Q: What does G0W0 with spin-orbit coupling give for monoclinic ZrHfS6 (space group Pm, monoclinic)?
A: The calculated energy band gap is 2.24 eV.

Q: What does r²SCAN give for trigonal Cu2CeSrGe2 (space group P-3m1, trigonal) (remark: the magnetic order is undecided)?
A: The net magnetic moment μ is 0.00 Bohr magnetons per atom.